DFT results

We ran r2SCAN ΔSCF on r2SCAN+rVV10 geometries on an F atom (bonded to H, and to Al of the surface; donating an H bond to O) of intact adsorbed HF on Al2O3 (amorphous, bare surface) (coverage = 0.90/nm2) (remark: not checked against measurements; one small patch, and a learned potential made the glass; at best metastable, as a reacted form is lower) and found that its F 1s core-level shift with respect to H-bound F in gaseous HF is -1.73 eV, its ΔBE_initial(F 1s) vs. F bonded to H in HF(g) is 0.83 eV and its screening contribution to the F 1s binding energy shift with respect to F bound to H in gaseous HF is -2.56 eV.

We ran DD-PBE0 on r2SCAN geometries on an extra Cu atom in amorphous LaAlO3 (Fermi level at mid-gap) (remark: not checked against measurements; a learned potential made the glass) and found that its most stable charge state is 1 e.

When CH2N(ads) → CH2(ads) + N(ads) on the Mo(110) surface is calculated with RPBE//rev-vdW-DF2 (remark: not checked against measurements), the Δ_rE for separately adsorbed species is -0.51 eV.

When an isolated system of one neutral hydrogen atom and one neutral indium atom (energetically lowest electronic state obtained) is calculated with scalar-relativistic r2SCAN, the HOMO eigenvalue at an interatomic distance of 0.05 Å is -4.35 eV, the HOMO eigenvalue at an interatomic distance of 0.07 Å is -4.34 eV, the HOMO eigenvalue at an interatomic distance of 0.1 Å is -4.31 eV, the HOMO eigenvalue at an interatomic distance of 0.125 Å is -4.29 eV, the HOMO eigenvalue at an interatomic distance of 0.15 Å is -4.29 eV and the HOMO eigenvalue at an interatomic distance of 0.2 Å is -4.28 eV.

When As(O) in baddeleyite (zirconia) (charge +2, spin 1/2, on the O site with 3 Zr at a mean 2.09 Å, about C1 symmetry, nucleus: O with 4 Zr at 2.05 to 2.34 Å, 2.57 Å from the atom with the most spin) is calculated with hybrid DFT (HSE06) (remark: this charge is never the stable one), the l = 1 component of the spin population in the atom's PAW sphere is 0.016 electrons.

We ran PBE0-D3(BJ)//ωB97X-D3(BJ) on the gas-phase ion-pair formation e⁻ + AsH(NH2) → As(NH2)⁺ + H⁻ + e⁻ (remark: not checked against measurements) and found that its thermochemical threshold at 0 K is 9.81 eV.

We ran DFT (r2SCAN) on W(i) in Ta4N3 in I4/mmm (ordered alloy) and found that its W Bader charge is -0.20 e, its W magnetic moment is 0.0 μB, its relaxation volume is 20.2 Å³, its minimum W-N distance is 2.28 Å and its minimum W-Ta distance is 2.38 Å.

When the splitting of the Si–N linkage of Si(OSiH3)2(NH2)-NHSiH3 (a molecular model of silicon oxynitride) by a molecule of H3PO4 in aqueous media (3 additional explicit H₂O, etchant at 1 mol L⁻¹, associative reaction path) is calculated with r2SCAN-D4/SMD//B3LYP-D4 (remark: this method missed its lab check; the change with temperature is unreliable; probably overstates the barrier, as another protonated group would leave first; ωB97M-V's Si-N barriers are far below those from measured etch rates), the log₁₀(k_TST/s⁻¹) per bond (80 °C, [etchant] = 1 M) is 8.0 and the log₁₀(k_TST/s⁻¹) per bond (160 °C, [etchant] = 1 M) is 6.7.

When the etch step (*Si)SiH2Cl → *SiCl + SiH2(g) (SiH2 leaving) on (111) surface of silicon with every outermost atom terminated by a single hydrogen atom (1.15 nm² surface cell) is calculated with RPBE//r2SCAN+rVV10 (remark: r2SCAN+rVV10 missed its lab check on barriers; a lower path may exist; the products lie above the transition state; the saddle covers only part of the step; the saddle may be that of another motion), the reaction barrier height is 2.24 eV and the effective barrier (largest energy rise from an earlier to a later state along the pathway, including desorption) is 2.39 eV.

When the etch step (*Ge)GeF3 + HCl(g) → *GeH + GeClF3(g) (HCl breaking the last Ge-Ge back bond; once the site has reacted with 2 HF) on H-Ge(100) surface (2×1, 1 H on each dimer atom) (1.28 nm² surface cell) is calculated with r2SCAN+rVV10 (remark: its k-points omit Γ, so the gap may be too wide), the vacuum-aligned HOMO level of the starting slab is -5.47 eV and the E_LUMO − E_vac of the slab before reaction is -3.99 eV.

We ran r2SCAN+rVV10 on Si on an outer site of N in free-standing monolayer MoSi2N4 (remark: depends on the cell's size; not checked against measurements) and found that its formation energy when neutral (from diamond-structure Si and N2 gas) is 5.64 eV.

When Br on As's site in zinc-blende GaAs in F-43m (with the pure elements as reservoirs) is calculated with hybrid DFT (HSE06) (remark: not converged with the cell's size; not checked against measurements), the E_f(q = +1, E_F = E_VBM) is 1.14 eV.

We ran optB88-vdW//rev-vdW-DF2 on the reaction CH3NC(CH3)NC* + O* → CH2NC(CH3)NC* + OH* on Ru(10-15) (remark: not checked against measurements) and found that its Δ_rE for separately adsorbed species is 0.05 eV.

When bis(cyclopentadienyl)ruthenium adsorbed on a full inhibitor layer of acetic acid (bound by AcOH + OH* → C2H3O2* + H2O; 3.4 per nm²), less one molecule per cell, on amorphous SiO2 with 4.1×10¹⁴ OH/cm² (1.45 nm² supercell, gas pressure 10 Pa) is calculated with transition-state theory on optB88-vdW//r2SCAN+rVV10 (remark: not checked against measurements; one patch of a glass that a learned potential made; the slab has a lower form; with estimated vibrations), the log10 of the equilibrium fractional coverage by the intact molecule at 250 °C, ignoring reactions is -5.2.

When the reaction O-H* + AlEt3 → O-AlEt2* + C2H6 (first ligand exchange) on a-Ta2O5 surface, OH coverage 4.7 nm⁻² (1.27 nm² surface cell) is calculated with rev-vdW-DF2//r2SCAN+rVV10 (remark: not checked against measurements; one patch of a glass that a learned potential made), the adsorption energy prior to reaction, negative for binding is -1.66 eV, the ΔE_rxn from the separated reactants to the separated products is -3.10 eV, the reaction energy from separated reactants to separated products, best site found is -3.31 eV and the energy of the adsorbed products relative to the separated reactants, before desorption is -2.55 eV.

We ran DFT (r2SCAN) on a Zn atom (bonded to 4 O; to 5 O without the defect; 3.53 Å from the defect) at an O vacancy (charge +2; the missing O was bonded to 2 In and 1 Ga; nearest metals In at 2.2 Å, In at 2.5 Å, Ga at 3.0 Å, Ga at 3.1 Å and In at 3.3 Å) in amorphous 3:1:2 indium-gallium-zinc oxide (remark: not checked against measurements; a learned potential made the glass; includes a lasting rearrangement of the glass; without the cell's charged background, about 0.2 eV higher per unit of positive charge; with the core hole its sign may differ) and found that its initial-state Zn 1s core-level shift (CLS) from the mean Zn binding energy in the defect-free film is 0.43 eV and its initial-state Zn 1s core-level binding energy shift relative to the same atom in the defect-free structure is 0.24 eV.